Computed values

antimony-doped wurtzite GaN (33.3% of cation sites) (cell and ions relaxed to zero stress, single Ga<sub>32</sub>Sb<sub>16</sub>N<sub>48</sub> SQS cell) was studied in r2SCAN+rVV10, where its ρ equals 6.402 g cm⁻³, its effective polar phonon frequency normal to the c axis equals 381 1/cm and its effective polar-mode frequency along the c-axis equals 306 1/cm.
Within r2SCAN+rVV10, Zr(NMe2)4 adsorbed on bare anatase TiO2(101) (non-dissociative adsorption, θ = 0.52 nm⁻²) (remark: partly dissociated, with a bond stretched by over 18%) is found to have a net charge of the adsorbed species by Bader partitioning of 0.46 e and a vacuum level shift upon adsorption of -0.90 eV.
Within r2SCAN-D4//ωB97X-D3(BJ), gaseous CoCl(NH2) (name: amidochlorocobalt) (remark: not checked against measurements; an electronic state is unsure) is found to have an IP_vert of 8.96 eV, an EA (vertical) of 1.65 eV and an adiabatic electron affinity (EA_a) of 1.70 eV.
Ru on Hf's site in monoclinic HfO2 (P21/c) (charge -2) was studied in DFT (r2SCAN), where its net Bader charge of one oxygen atom located 2.0 Å from the centre of the defect equals -1.21 e, its O Bader charge (mean of 2 atoms, 2.1 Å from defect centre) equals -1.22 e, its net Bader charge of one oxygen atom located 2.2 Å from the centre of the defect equals -1.29 e, its O Bader charge (mean of 2 atoms, 2.3 Å from defect centre) equals -1.31 e, its net Bader charge of one oxygen atom located 2.9 Å from the centre of the defect equals -1.30 e and its net Bader charge of one hafnium atom located 3.0 Å from the centre of the defect equals 2.62 e.
Si–Cl bond cleavage in SiCl<sub>2</sub>(OH)-Cl by F⁻ in aqueous solution (3 added explicit waters, c(etchant) = 1 mol/L, along the associative path) was studied in ωB97M-V/SMD//B3LYP-D4 (remark: this method missed its lab check; the change with temperature is unreliable), where its Gibbs free energy of activation ΔG‡ at 80 °C for the greatest climb from the reactants or any previously reached minimum equals 45.2 kJ mol⁻¹ and its common logarithm of the transition-state theory (TST) rate per bond per second in 1 molar etchant at 80 °C equals 6.2.
Within r2SCAN-D4//ωB97X-D3(BJ), gaseous Ru(C4H6) (name: (butadiene)ruthenium) (remark: not checked against measurements) is found to have an IP_vert of 6.36 eV, an ionization energy (adiabatic) of 6.30 eV, an EA (vertical) of 0.43 eV, an adiabatic electron affinity (EA_a) of 0.47 eV and an anion VDE of 0.45 eV.
an ordinary Si-Si bond close to the interface of SiO<sub>2</sub> with Si<sub>0.5</sub>Ge<sub>0.5</sub>(001) coherently strained to Si (1.6 Å into the Si0.5Ge0.5 from interface 1, total charge 0, reaction: Si-Si + H2 → Si-H + H-Si) was studied in r2SCAN+rVV10 (remark: one path at one site in one model; the reactants have a lower arrangement; not checked against measurements), where its energy barrier from the initial state to the transition state equals 1.53 eV and its energy of the final state relative to the initial state equals -0.01 eV.
Within HSE06 ΔSCF on r2SCAN geometries, an O atom (neighbours Zn at 2.02 Å (which has 4 O), In at 2.11 Å (5 O), In at 2.12 Å (5 O), In at 2.27 Å (5 O); 2.54 Å from the defect) at an O vacancy (charge +2; the missing O was bonded to 3 In; nearest metals In at 2.1 Å, In at 2.2 Å, In at 2.2 Å, Zn at 3.0 Å and In at 3.2 Å) in amorphous form of InGaZnO<sub>4</sub> (remark: not checked against measurements; a learned potential made the glass; without the cell's charged background, about 0.2 eV higher per unit of positive charge) is found to have an O 1s chemical shift in binding energy, referenced to the average of all O sites in the defect-free film of 0.37 eV.
An In atom (bonded to 5 O at 2.06 to 2.32 Å) in a-InGaZnO (In:Ga:Zn = 3:1:1) (no defects, quench #1) was studied in HSE06 on r2SCAN geometries (remark: such values missed their lab check, which had only other elements; a learned potential made the glass; the sign means little, as η is near 1), where its quadrupole coupling constant C_Q of ¹¹⁵In equals -220 MHz.
Within LC-ωPBE-D3(BJ)/SMD//B3LYP-D4, HF<sub>2</sub>⁻ attack on a B(OH)<sub>2</sub>-NHSiH<sub>3</sub> cluster representing SiBN with B–N bond rupture in aqueous medium (3 added explicit waters, c(etchant) = 1 mol/L, along the associative path) (remark: this method missed its lab check; the change with temperature is unreliable) is found to have a common logarithm of the transition-state theory (TST) rate per bond per second in 1 molar etchant at 80 °C of 0.5.
Within DFT (r2SCAN), a freestanding NW (wire axis ∥ [100], D = 0.55 nm) of titanium disilicide (Cmcm) (modeled as a periodic Ti<sub>2</sub>Si<sub>4</sub> cell of 6 atoms) is found to have a fraction of bulk bonds broken in the ideal cut (bond cutoff 3.1 Å) of 46 % and a fraction of undercoordinated atoms in the ideal bulk-cut structure of 100 %.
Within DFT (PBEsol), layered hexagonal AlN doped with 16.7 cat% Sc, held flat (on a wurtzite-phase (0001) template at +2% epitaxial strain, single quasirandom Al<sub>40</sub>Sc<sub>8</sub>N<sub>48</sub> supercell) (remark: not checked against measurements) is found to have a ΔE vs. wurtzite film of 157.7 meV per formula unit.
the gas-phase ion-pair formation e⁻ + AlH3(OMe2) → AlH3⁻ + Me2O⁺ + e⁻ was studied in ωB97M-V//ωB97X-D3(BJ) (remark: not checked against measurements), where its 0 K thermochemical limit for the reaction equals 10.44 eV.
Within HSE06 on r2SCAN+rVV10 geometries, Pca2₁ Hf<sub>0.5</sub>Zr<sub>0.5</sub>O<sub>2</sub> with 3.12% Mg on cation sites, compensated by vacancies on 1.56% of O sites (-1% biaxial strain relative to the polar phase's (111) plane, lowest-energy orientation for this phase, one Zr<sub>16</sub>Hf<sub>15</sub>MgO<sub>63</sub> SQS cell) (remark: not checked against measurements) is found to have a theoretical band gap (counting any defect levels) of 5.27 eV.
Within hybrid DFT (HSE06), Mo-substitutional Zr in freestanding ML 2H-MoS<sub>2</sub> (remark: such values missed their lab check) is found to have a (+1/0) charge transition level above the VBM of -0.03 eV, a (+1/0) charge transition level below the CBM of 2.25 eV, an ε(+1/0) vs. vacuum of -6.40 eV, a (0/-1) charge transition level above the VBM of 0.88 eV, a (0/-1) charge transition level below the CBM of 1.35 eV and an ε(0/-1) vs. vacuum of -5.50 eV.
a single gas-phase pair of neutral F and Mg atoms (screened-to-unscreened ratio of the internuclear potential, for the lowest state found) was studied in scalar-relativistic r2SCAN (remark: not checked against measurements), where its screening function at r = 0.9 Å equals 0.0266, its screening function at r = 1 Å equals 0.0168, its screening function at r = 1.1 Å equals 0.00927, its screening function at r = 1.2 Å equals 0.00398, its screening function at r = 1.3 Å equals 0.000380 and its screening function at r = 1.4 Å equals -0.00203.
the gas-phase dissociative electron attachment e⁻ + TiCpH3 → TiCpH2⁻ + H was studied in r2SCAN-D4//ωB97X-D3(BJ) (remark: not checked against measurements), where its 0 K thermochemical limit for the reaction equals 1.50 eV.
the silicon nitride wet-etch step in which aqueous H<sub>3</sub>O⁺ breaks the Si-N bond of the model cluster Si(NH<sub>2</sub>)F<sub>2</sub>-NH<sub>2</sub> by acid hydrolysis (+3 explicit H2O, 1 M etchant, associative route, 2nd alternative to the lowest route found) was studied in DLPNO-CCSD(T)/CBS//B3LYP-D4 plus ωB97M-V/SMD solvation (remark: this method missed its lab check; ωB97M-V's Si-N barriers are far below those from measured etch rates), where its Gibbs free energy of activation ΔG‡ at 25 °C for the greatest climb from the reactants or any previously reached minimum equals 67.6 kJ mol⁻¹.
The etch reaction ZnO(s) + 2 HCl(g) + 2 NH3(g) → ZnCl2(NH3)2(g) + H2O(g) of ZnO (bulk) (P63mc) was studied in RPBE//r2SCAN+rVV10 (remark: only r2SCAN+rVV10 has a lab check's verdict), where its energy change of the overall reaction per etched atom equals -2.00 eV.
The reaction O-H* + Si(nPr)Cl3 → O-Si(nPr)Cl2* + HCl (Si(nPr)Cl3 = trichloro(propyl)silane) on methylated amorphous SiO<sub>2</sub> with 2.8 × 10¹⁴ Si-CH<sub>3</sub>/cm² and 1.4 × 10¹⁴ OH/cm² (SiOCH model) (1.45 nm² periodic slab, gas held at 10 Pa) was studied in transition-state theory on r2SCAN+rVV10 (remark: this method missed its lab check on sticking probabilities; one patch of a glass that a learned potential made; the slab may have a lower form), where its Arrhenius E<sub>a</sub> of the reaction from the adsorbed state at 250 °C equals 1.06 eV, its log10 of the forward prefactor in s⁻¹ at 250 °C, with the adsorbed state as the initial state equals 11.0, its decadic logarithm of the rate coefficient in s⁻¹ for reaction out of the adsorbed state at 250 °C equals 0.8, its log10 k<sub>r</sub> (reverse reaction, k<sub>r</sub> in s⁻¹) at 250 °C equals -2.2 and its log10 γ (γ = reaction probability per collision) at 250 °C equals -11.5.
Within transition-state theory on optB88-vdW//r2SCAN+rVV10, MoCl5 adsorbed on a full inhibitor layer of trimethoxy(propyl)silane (bound by Si(nPr)(OMe)3 → SiC6H15O3* + ½ H2; 1.8 per nm²), less one molecule per cell, on clean Pt(111) surface (1.67 nm² periodic slab, gas held at 10 Pa) (remark: not checked against measurements; its electronic state is in doubt; with estimated vibrations) is found to have a lg θ<sub>eq</sub> for molecular adsorption at 400 °C, with no reactions considered of 0.0.
Within ωB97X-D3(BJ), gaseous WFCl2⁺ (triplet, cation of: dichlorofluorotungsten) (remark: a ground state's spin is unsure) is found to have a Hirshfeld partial charge on tungsten of 0.91 e, a Hirshfeld partial charge on fluorine of -0.07 e, a Hirshfeld (stockholder) charge of each Cl atom of 0.08 e, a Hirshfeld spin population on the W atom of 1.78, a Hirshfeld spin population on the F atom of 0.00 and a Hirshfeld N<sub>α</sub> − N<sub>β</sub> for each Cl atom of 0.11.
Sb substituting for Si at the Σ3 (112)[1-10] symmetric tilt grain boundary in fluorite CoSi2 (substituting for Si 2.4 Å from the boundary plane, one solute atom per 1.04 nm²) was studied in DFT (r2SCAN) (remark: not checked against measurements), where its E<sub>seg</sub> vs. substitutional solute in bulk CoSi<sub>2</sub> (E<sub>seg</sub> < 0: segregation favored) equals -0.04 eV.
gaseous TiH2Cl⁺ (triplet, rearranged, cation of: chlorodihydridotitanium) was studied in PBE0-D3(BJ)//ωB97X-D3(BJ) (remark: the singlet is spin-contaminated, so the true gap is probably about twice this), where its singlet–triplet electronic energy gap (E<sub>S</sub> − E<sub>T</sub>) equals 0.40 eV.
Within r2SCAN+rVV10, wurtzite AlN with Sc on 8.33% of the cation sites ((0001) film at 0% biaxial strain, one quasi-random Al44Sc4N48 cell) is found to have a cell volume normalised by the number of cation sites of 21.31 Å^3, a lattice constant ratio (c/a) of 1.587, an average internal cell parameter u, in units of c of 0.3842 and an average in-plane normal stress, (σ<sub>1</sub> + σ<sub>2</sub>)/2, tension positive of -0.1 GPa.
Within DFT (r2SCAN), an H atom (of a hydroxyl; nearest O at 0.972 and 2.21 Å; its O has Zn at 2.05 Å (which has 4 O), Zn at 2.23 Å (4 O), In at 2.29 Å (6 O), Zn at 2.44 Å (5 O)) at interstitial H (charge +1; as a hydroxyl; nearest metals Zn at 2.4 Å, Zn at 2.6 Å, Zn at 2.6 Å, In at 2.7 Å and Zn at 2.8 Å) in In-Zn-O in the amorphous phase (In:Zn at. ratio 1:2) (remark: such values missed their lab check, which had only other elements; a learned potential made the glass) is found to have a C_Q (e²qQ/h) of ²H of 0.277 MHz and a η (EFG) of 0.03.
Within RPBE-D3(0) on r2SCAN+rVV10 geometries, one Xe atom on free-standing graphene with a six-atom hole (one ring) whose 6 rim atoms each carry one H (remark: r2SCAN+rVV10 missed its lab check on the few such cases measured) is found to have an energy of physisorption (negative if energetically favourable) of -0.182 eV.
monoclinic (P21/c) Hf0.5Zr0.5O2 with Sn on 6.25% of the cation sites (clamped to the polar phase's (001) plane at +2% biaxial strain, in its own lowest orientation, one quasi-random Hf15Zr15Sn2O64 cell) was studied in DFT (LDA) (remark: not checked against measurements), where its average clamped static dielectric constant equals 18.2, its static relative permittivity perpendicular to the film, strain fixed, long and twofold axes in-plane equals 20.8, its mean optical dielectric constant equals 5.10, its lowest principal low-frequency permittivity at constant strain, electronic plus ionic equals 15.3, its intermediate principal static dielectric constant at constant strain equals 18.5 and its largest principal static dielectric constant at fixed strain equals 20.9.
a 5-layer stack of BN in Ab Bc Cb Ac Ca stacking (site order: bottom to top, uppercase = anion) was studied in DFT (LDA) (remark: not checked against measurements), where its interlayer gap d between layers 1 and 2 from the bottom, measured between facing atomic planes equals 3.227 Å, its interlayer gap d between layers 2 and 3 from the bottom, measured between facing atomic planes equals 3.260 Å, its interlayer gap d between layers 3 and 4 from the bottom, measured between facing atomic planes equals 3.229 Å and its interlayer gap d between layers 4 and 5 from the bottom, measured between facing atomic planes equals 3.247 Å.
Within r2SCAN+rVV10, antipolar orthorhombic (Pbca) Hf0.5Zr0.5O2 with Ga on 18.8% of the cation sites and compensating vacancies on 4.69% of the O sites (stress-free, one quasi-random Hf13Zr13Ga6O61 cell) is found to have a mean atomic charge of Ga from Bader analysis of 1.99 e, a mean atomic charge of Hf from Bader analysis of 2.72 e, a mean atomic charge of Zr from Bader analysis of 2.68 e and a mean atomic charge of O from Bader analysis of -1.35 e.
Within scalar-relativistic PBE0, an isolated pair of neutral Be and Cl atoms (lowest electronic state found, relative to the separate atoms) (remark: not checked against measurements) is found to have an interaction energy at a separation of 0.3 Å of 769.3 eV, an interaction energy at a separation of 0.35 Å of 540.8 eV, an interaction energy at a separation of 0.4 Å of 387.8 eV, an interaction energy at a separation of 0.45 Å of 284.3 eV, an interaction energy at a separation of 0.5 Å of 213.4 eV and an interaction energy at a separation of 0.6 Å of 129.1 eV.
adsorbed SiH<sub>4</sub> on tetragonal MoSi<sub>2</sub>(112) (Si termination, 14.5 F/nm² preadsorbed) (supercell area of 1.24 nm²) was studied in rev-vdW-DF2 (remark: the surface itself rearranges; the layer has a lower arrangement that the search missed; may include a further rebuilding of the surface), where its largest Si-H bond length inside the adsorbate equals 1.50 Å.